Calculated properties

scalar-relativistic r²SCAN predicts that the isolated neutral P–Y diatomic system (lowest electronic state found, classical scattering by the repulsive part of the potential, Y striking P at rest, by laboratory energy) (remark: not checked against measurements) has an elastic stopping cross section at 387 eV of 588 eV Å², an elastic stopping cross section at 1161 eV of 1040 eV Å², an elastic stopping cross section at 3870 eV of 1650 eV Å² and an elastic stopping cross section at 11611 eV of 2350 eV Å².

rev-vdW-DF2 gives outdiffusion of atomic phosphorus at the aluminum/scandium-terminated Al3Sc(111) surface (1.1 P atoms/nm², from its most stable site up to 2.15 Å deep to that on the surface) (remark: not checked against measurements; a host atom moved far off its site; metastable, as a structure with a displaced host atom lies over 1 eV lower; only for the fall into a nearer minimum, so the whole way out may be far slower; the saddle leads to a state with a displaced host atom) a pre-exponential factor k0 of the rate coefficient at 300 °C of 5.6e+12 s⁻¹.

HSE06 ΔSCF on r²SCAN geometries predicts that a Ga atom (with a share of the trapped electrons; neighbours O at 1.81, 1.84, 1.84 and 1.93 Å; nearest metal In at 3.00 Å; 2.29 Å from the defect) at an O vacancy (charge 0; the missing O was bonded to 1 In, 1 Ga and 2 Zn; nearest metals In at 1.6 Å, Zn at 1.8 Å, Ga at 2.3 Å, Zn at 2.8 Å and Ga at 3.4 Å) in amorphous InGaZnO4 quenched at 270 K/ps (remark: not checked against measurements; a learned potential made the glass) has an EB(Ga 2p) − ⟨EB(Ga 2p, defect-free film)⟩ of -0.03 eV.

r²SCAN gives a Ga atom (bonded to 4 O; 2.90 Å from the defect) at interstitial H (charge -1; as H on metal; nearest metals Ga at 1.7 Å, Ga at 2.0 Å, Ga at 2.2 Å, Ga at 2.7 Å and Ga at 2.9 Å) in amorphous GaZnO_x (Ga/Zn = 5/1) (remark: not checked against measurements; a learned potential made the glass; usually not the lowest form at this charge; without the cell's charged background, about 0.2 eV higher per unit of positive charge; with the core hole its sign may differ) an initial-state ΔBE(Ga 1s) vs. the Ga mean in the defect-free film of -0.07 eV and an initial-state gallium 1s core-electron binding energy minus that of the same atom without the defect of -0.01 eV.